Simulation summary

DFT (LDA) gives a 2D sheet of monoclinic GaTaTe$_{4}$ (gallium tantalum telluride) (space group #10) (1L) an electronic density of states near the Fermi level (within about 0.2 eV) of 0.398 states/eV per atom.
DFT-PBE gives the (100) facet of orthorhombic In$_{2}$AlAs$_{2}$Sb (space group #44) (thickness t = 6.5 Å) an IP of 4.87 eV.
DFT-PBE predicts that the (010) facet of orthorhombic aluminum niobate (AlNbO$_{4}$) (space group #65) (thickness t = 9.9 Å) has an electron affinity of 5.60 eV.
PBE+D3(BJ) predicts that rhombohedral ScSbSe$_{2}$Te (space group #160) has an electronic density of states near the Fermi level (within about 0.4 eV) of 0.193 states/eV per atom.
DFT-PBEsol predicts that Al3AsPSb (space group C2221) has a mean interatomic distance between phosphorus and its 4 nearest neighbouring atoms of 2.402 Å.
DFT-PBEsol gives the (010) facet of monoclinic bismuth oxide (thickness t = 8.1 Å) a mean distance to the closest neighbouring atom of 2.126 Å, a slab thickness d between the centres of the outermost atoms of 7.248 Å and a separation of the closest pair of atoms of 2.106 Å.
MACE-MPA-0+D3(BJ) (machine-learned potential) predicts that monoclinic ZrSn$_{2}$S$_{6}$ (zirconium tin sulfide) (space group #12) has an average volume per atom of 22.4 Å³ per atom.
rigid-ion Morse (force field) gives the (010) surface of Li5AlO4 (space group Pmmn) (6.4 Å film) a specific surface energy of 1.02 J/m2.
DFT-PBE predicts that rhombohedral ordered Si$_{0.5}$Ge$_{0.25}$Sn$_{0.25}$ (space group #160) (remark: doubtful) has an electronic density of states near the Fermi level (within about 0.2 eV) of 0.056 states/eV per atom.
DFT-PBE predicts that the (11$\bar{2}$0) facet of trigonal ordered Mg$_{0.5}$Zn$_{0.5}$O (space group #156) (thickness t = 8.2 Å) (remark: doubtful: it includes the strain energy of another functional's geometry) has a specific surface energy of 1.31 J/m2.
DFT-r2SCAN gives Bi substituting for Mo (BiMo) (site 2 of 3) in a sheet of TaMo$_{3}$Se$_{8}$ (tantalum molybdenum selenide) (1 of 9 replaced) an electronic density of states near the Fermi level (within about 0.4 eV) of 0.340 states/eV per atom.
DFT-PBE predicts that neutral Li at an interstitial site (Li$_{i}$) in rhombohedral Ag$_{2}$HfWS$_{6}$ (silver hafnium tungsten sulfide) (space group #146) (supercell of 30 atoms) (remark: doubtful) has a total magnetic moment per cell of 0.364 Bohr magnetons and a maximum spin magnetic moment on a single atom of 0.110 Bohr magnetons.
DFT-PBE predicts that monoclinic HfNb$_{2}$Zr$_{2}$N$_{5}$ (hafnium niobium zirconium nitride) (space group #8) has a formation enthalpy of -1.48 eV/atom.
optB88-vdW predicts that rhombohedral BiSbSe$_{2}$Te (space group #160) has an average volume per atom of 31.3 Å³ per atom.
PET-MAD-S 1.6 (machine-learned potential) gives monoclinic Al$_{7}$Ga$_{2}$P$_{3}$As$_{6}$ (space group #8) a formation enthalpy of -0.60 eV/atom.
PBE+D3(BJ) gives an arsenic atom occupying a sulfur lattice site (site 4 of 6) in monoclinic PdTiMoS6 (space group Cm) (substituted fraction x = 1/18) a ΔE$_{sub}$ of 1.14 eV.
DFT (LDA) predicts that monoclinic TiSn$_{3}$Se$_{8}$ (titanium tin selenide) (space group #10) has an electronic density of states near the Fermi level (within about 0.4 eV) of 0.409 states/eV per atom.
PET-MAD-S 1.6 (machine-learned potential) predicts that a neutral In self-interstitial (In$_{i}$) in trigonal ordered In$_{0.5}$Al$_{0.5}$Sb (space group #156) (36-atom supercell, referenced to the pure elements) has an E$_{form}$ of 1.00 eV.
PBE0@PBE gives cubic barium chloride (space group #225) a calculated bandgap energy of 7.48 eV.
DFT-r2SCAN predicts that the (100) surface of In2AlSb3 (space group I-4m2) (9.1 Å film) has a mean distance to the closest neighbouring atom of 2.751 Å, a slab thickness d between the centres of the outermost atoms of 7.470 Å and a separation of the closest pair of atoms of 2.653 Å.
DFT-PBEsol gives the (100) facet of orthorhombic InGaAlSb$_{3}$ (indium gallium aluminum antimonide) (space group #44) (thickness t = 4.4 Å) a mean distance to the closest neighbouring atom of 2.648 Å, a slab thickness d between the centres of the outermost atoms of 2.943 Å and a separation of the closest pair of atoms of 2.606 Å.
revPBE predicts that the (10$\bar{1}$0) facet of w-boron nitride (space group #186) (thickness t = 6.6 Å) has an electron affinity of 1.10 eV. Measurements on BN (cubic, F-43m) find an electron affinity of -0.3 eV.
DFT-PBEsol predicts that monoclinic ordered Sn$_{0.4}$Ge$_{0.6}$ (space group #8) has an electronic density of states near the Fermi level (within about 0.4 eV) of 0.100 states/eV per atom.
DFT-r2SCAN gives a neutral N vacancy (site 2 of 2) in orthorhombic MgSiN2 (space group Pna21) (32-atom cell, from the pure elements) (remark: doubtful: it includes the strain energy of another functional's geometry) an E$_{form}$ of 5.89 eV.